Crystal; Space group; Case; Functional; Remark; Result
Ta2W2MoSi10 (tantalum tungsten molybdenum silicide); Fmm2, #42; neutral Va_W (site 1 of 2), 45-atom cell; r2SCAN; -; "mean outward shift of the defect site's first shell of neighbours -0.046 Å; largest shift of a host atom 0.115 Å"
intermetallic TiNbAl2; P4/mmm, #123; Ta_Nb, 1 in 8; AM05; doubtful: it includes the strain energy of another functional's geometry; substitution energy 0.2 eV
intermetallic LiSrBi(100) slab; P4/nmm, #129; 4.8 Å film; PET-OMAD-S (machine-learned potential); -; surface energy 0.6 J/m2
Ca3N3Si; R-3, #148; -; PBEsol; -; volume 15 Å³/atom
HfZrCN; P3m1; (11-20) surface, 8.0 Å film; AM05; -; density of states within about 0.2 eV of the Fermi level 0.378 states/eV per atom
2H-NbSe2; P63/mmc, #194; Ru_Nb, 1 in 8; r²SCAN+D3(BJ); doubtful: the average over energy may be far from the value at the Fermi level itself, and can even change the other way; density of states within about 0.4 eV of the Fermi level 0.482 states/eV per atom
In4GaAl2As7 (indium gallium aluminum arsenide); R3m, #160; neutral Va_Al (site 2 of 2), 42-atom cell; BEEF-vdW; doubtful; "net spin moment of the cell 0.038 μB; largest spin moment on one atom 0.005 μB"
HfLi2O6Te; R3, #146; N_O (4-fold site), 1 in 24; HSE06; -; "lattice constant a 5.160 Å; lattice constant c 13.84 Å; mean distance from the doped site to its 4 nearest neighbours 2.173 Å; change in volume per atom 0.609 %"